Crystal & Case & Theory & Remark & Work of cleaving inside the Rh, leaving its interfacial layer attached [J m⁻²] \\
\hline
coincidence interface of Rh(111) with two sheets of graphene & supercell with 13:16 surface unit cells, rotation angle 13.9°, in-plane strains in graphene of -1.6% and -1.6% & r²SCAN & not checked against measurements; an idealized interface; its electronic or magnetic state is unsure & 4.59 \\